First-principles data

Calculations on cubic aluminum phosphide (P = 4.5 GPa) with PBEsol yield an atomic volume of 19.5 A^3/atom.